Computed values

| crystal | system | theory | remark | log10 of the rate constant from the adsorbed state in s⁻¹ at 250 °C |
|---|---|---|---|---|
| amorphous SiO2 surface with an OH density of 4.1 nm⁻² | reaction O-[C4H12NSi]* + RuCp2 → O-Ru(C5H5)* + [C4H12NSi]C5H5 (RuCp2 = bis(cyclopentadienyl)ruthenium) at a full inhibitor layer of bis(dimethylamino)dimethylsilane (bound by SiMe2(NMe2)2 + H* → SiC4H12N* + C2H7N; 2.1 per nm²), 1.45 nm² cell, gas at 10 Pa | transition-state theory on ωB97M-V//r2SCAN+rVV10 | not checked against measurements; a higher saddle may lie on the way; from a constrained structure, not a true saddle; one patch of a glass that a learned potential made; the slab has a lower form; with estimated vibrations | -29.1 |